Within r²SCAN, Ti3N (P6322) is found to have a net magnetic moment of 0.00 μB per atom.
Within HSE06, CsGaCl<sub>4</sub> (caesium tetrachlorogallate) (No. 82) is found to have a theoretical band gap of 6.21 eV.
WCoP (No. 62) was studied in r²SCAN, where its shear modulus equals 128 GPa and its Young's modulus equals 335 GPa.
Within r²SCAN, ScTiCu<sub>4</sub> (No. 216) is found to have a largest atomic moment of 1.24 μB, a magnetisation of 0.00 T, a size of the spin polarisation at Fermi level of 0.0 % and a lead of parallel spins over the best other order of -29.4 meV per magnetic atom.
Within r2SCAN+rVV10, LaAuBi<sub>2</sub> (No. 129) is found to have a formation energy of -0.73 eV per atom.
Within r2SCAN+rVV10, tetragonal TiI2F2 (#139) is found to have a volume of 25.4 Å³ per atom.
NaRuO2 (P-1) (no spin) was studied in r2SCAN+rVV10, where its formation energy equals -1.37 eV per atom.
HfNbI<sub>5</sub> (No. 2) was studied in r2SCAN+D4 (remark: the crystal is unstable), where its energy to give off solid I equals 0.63 eV per I atom.